compound & space group & system & theory & remark & highest optical phonon frequency at Γ [cm-1] \\
\hline
Cd$_3$MnTe$_4$ & R3m & - & SevenNet-l3i5 (machine-learned potential) & without LO-TO splitting & 173 \\
RuNi$_3$ & Pm$\bar{3}$m & - & PET-OMat-S (machine-learned potential) & without LO-TO splitting & 247 \\
C$_2$H$_6$Hg$_2$O$_6$S$_2$ & C2/c & - & rVV10 & without LO-TO splitting & 3089 \\
C$_6$H$_3$F$_3$ & C2/c & under an applied pressure of 6 GPa & r²SCAN+D3(BJ) & without LO-TO splitting & 3317 \\